- amorphous oxide of Ga and Zn in the atomic ratio 1:2, Zn atom (bonded to 4 O at 1.91 to 2.02 Å), melt-quench model no. 6, without defects: r²SCAN with semicore states (remark: such values missed their lab check; a learned potential made the glass) nuclear quadrupole coupling constant C_Q of ⁶⁷Zn 15.7 MHz